We ran r2SCAN+rVV10 on WSSe (space group C2/m) and found that its density of states N(E) averaged over approximately E<sub>F</sub> ± 0.2 eV is 0.329 states/eV per atom. We ran SevenNet-0 (machine-learned potential) on La<sub>2</sub>PdCuGe<sub>2</sub> (space group P-6m2) (+2.4% uniaxial strain along [1-100]) and found that its ΔE vs. the undeformed cell is 2.382 meV per atom and its stress along the uniaxial loading direction (positive for tension) is 1.425 GPa. When RhAl<sub>5</sub> (space group P-62m) is calculated with r2SCAN, the mass density is 4.422 g/cm³, the ⟨d<sub>NN</sub>⟩ is 2.712 angstrom, the lattice parameter a is 4.803 angstrom, the cell length c is 4.469 angstrom and the mean distance between the rhodium site and the 12 closest atoms is 2.745 angstrom. We ran HSE06 on RbKCdTe<sub>2</sub> (space group I-4m2) and found that its mass density is 4.083 g/cm³, its ⟨d<sub>NN</sub>⟩ is 3.325 angstrom, its lattice parameter a is 5.035 angstrom, its cell length c is 15.79 angstrom and its mean distance between the potassium site and the 4 closest atoms is 3.122 angstrom. When MgZnIn (space group F-43m) is calculated with r2SCAN, the mass density is 5.250 g/cm³, the ⟨d<sub>NN</sub>⟩ is 2.759 angstrom, the lattice parameter a is 6.372 angstrom and the mean distance between the zinc site and the 8 closest atoms is 2.759 angstrom. We ran rVV10 on BiSe<sub>2</sub> (space group P-1) and found that its formation energy from the elements is -0.25 eV/atom. When CoPt<sub>8</sub> (space group I4/mmm) is calculated with HSE03, the net magnetic moment μ is 0.52 μB/atom. We ran HISS on Sn5Se4Te (space group R-3m) (on the lattice of Pb5Se4Te) and found that its calculated band gap is 0.16 eV. In the lab, unstrained SnSe0.8Te0.2 (alloy, Pnma) shows an optical gap of 0.6 eV (298 K, Te content approximately 20%, near solubility limit). We ran r2SCAN on ordered Cs<sub>0.2</sub>Na<sub>0.8</sub>Cl (space group Immm) and found that its mean atomic volume is 26.9 Å^3/atom. We ran PBEsol on MoSSe (space group Pnma) and found that its frequency of the lowest Γ-point optical mode (negative values denote imaginary frequencies) is 95.61 cm^-1. We ran PBEsol on CrNi<sub>5</sub> (space group Cmmm) and found that its mass density is 9.133 g/cm³, its ⟨d<sub>NN</sub>⟩ is 2.433 angstrom, its lattice parameter a is 3.469 angstrom, its lattice constant b is 10.39 angstrom, its cell length c is 3.484 angstrom and its mean distance between the chromium site and the 12 closest atoms is 2.445 angstrom. We ran r2SCAN on PdIn<sub>2</sub>F<sub>6</sub> (space group Fm-3m) and found that its frequency of the lowest Γ-point optical mode (negative values denote imaginary frequencies) is 21.88 cm^-1 and its n<sub>e</sub> − n<sub>o</sub> is 0.000. When Heusler ScCu2In (space group Fm-3m) (+1% biaxial strain in the (001) plane) is calculated with PBEsol (remark: without LO-TO splitting), the top zone-centre optical mode is 238 cm^-1. We ran PBEsol on Ga4Al2As5Sb (space group P3m1) and found that its bulk modulus B is 64 GPa. We ran PBEsol on PdIn (space group R-3m) and found that its density of states N(E) averaged over approximately E<sub>F</sub> ± 0.4 eV is 0.350 states/eV per atom. We ran HSE06 on YRuCu (space group Imma) (-1% biaxial strain in the (001) plane) and found that its mean atomic volume is 16.9 Å^3/atom. We ran vdW-DF-C09 on BaHfS<sub>3</sub> (space group R-3c) and found that its harmonic mean of the directional hole effective masses is 0.312 m0. We ran MACE-MPA-0 (machine-learned potential) on Ti<sub>5</sub>MoCo<sub>4</sub> (space group P4/mmm) (+0.75% biaxial strain in the (110) plane) and found that its mean atomic volume is 13.8 Å^3/atom. We ran PBEsol on HSE06 bands + SOC on InGaS2 (space group R3m) (-3% biaxial strain in the (0001) plane) and found that its orientation-averaged mobility of holes at room temperature is 39.79 cm² V⁻¹ s⁻¹, its μ<sub>h</sub> (strain-plane average, 300 K) is 7.654 cm² V⁻¹ s⁻¹ and its hole mobility perpendicular to the strained plane at room temperature is 104.1 cm² V⁻¹ s⁻¹. When Mo<sub>6</sub>AgNi (space group Pm-3) is calculated with PBEsol, the bulk modulus B is 255 GPa. We ran r2SCAN on NaScS<sub>2</sub> (space group R3m) and found that its lattice thermal conductivity (κ<sub>xx</sub> + κ<sub>yy</sub> + κ<sub>zz</sub>)/3 at room temperature is 5.923 W/(m·K), its κ<sub>L</sub> perpendicular to c at room temperature is 7.541 W/(m·K), its c-axis lattice thermal conductivity at room temperature is 2.687 W/(m·K) and its average lattice thermal conductivity of the isotopically pure crystal at room temperature is 5.945 W/(m·K). We ran PBEsol on Al3InO4 (space group Amm2) and found that its formation energy from the elements is -2.17 eV/atom. When MnCo<sub>4</sub>Ga<sub>3</sub> (space group R-3m) is calculated with PBEsol+SOC, the density of states N(E) averaged over approximately E<sub>F</sub> ± 0.2 eV is 0.537 states/eV per atom, the largest single-site spin moment (m<sub>max</sub>) is 3.017 μB and the highest atom-resolved orbital moment m<sub>L</sub> in absolute value is 0.016 μB. We ran HSE06 on Sc3As2S (space group P-3m1) (remark: without LO-TO splitting) and found that its top zone-centre optical mode is 298 cm^-1.